DFT results

Crystal	System	Theory	Remark	d_min(Cu-Co) at the Cu solute [angstrom]	d_min(Cu-Si) at the Cu solute [angstrom]	d_min(Cu-Ru) at the Cu solute [angstrom]	Atoms-in-molecules (AIM) charge of the Cu solute atom [e]	Atomic volume of the Cu solute (Voronoi) [Å³]
Cu_Si at the CoSi2(111)/Ru(0001) coincidence interface (Si-terminated CoSi2)	energetically preferred site, coverage of one solute per 0.86 nm², surface cells matched 7:13, misorientation 5.2°, Ru in-plane strains 2% and 2%	r2SCAN	an idealized interface, with no sites tried inside the Ru	2.38	2.58	2.69	0.06	13.0